DFT results

formula, space group, case, theory, remark, result
KSr2Ni2Ir4Ge2Si2As2, "I4/mmm, #139", -, r2SCAN, -, atomic volume 19.2 Å³ per atom
OsIr3, "P6_3/mmc, #194", (10-10) surface plane, r2SCAN, -, surface energy per unit area 2.69 J m-2
silver metagermanate, "I4/m, #87", -, r2SCAN, -, bulk modulus B 37 GPa
AlGeP, P3m1, Si on P's site, a hydrogen-like model (on r2SCAN's band mass), a hydrogen-like estimate, "deepest defect energy level (above the VBM or below the CBM, whichever is closer) 0.04 eV; acceptor transition level of the dopant relative to the valence-band maximum 0.04 eV"
Al2Te2Se, Imm2, Zn on Al's site, "the study of a defect (r2SCAN+rVV10, against HSE06's band edges, with one trapped carrier's self-interaction removed)", -, defect formation enthalpy at mid-gap E_F under the growth conditions most favourable to the defect 0.35 eV
Sc2Fe2RuAl, "Cmcm, #63", -, r2SCAN, the magnetic order is undecided, largest local moment 2.64 μ_B; J_s 0.00 T; absolute value of the spin polarization at E_F 0.00 %; energy by which FM order is favored over the best competing order -2 meV per magnetic atom
Ru3IrB4, "P-6m2, #187", -, r2SCAN, -, net spin moment 0.00 Bohr magnetons per atom
Ca2ScRhO6, "P2_1/c, #14", -, r2SCAN, -, enthalpy of formation -2.58 eV per atom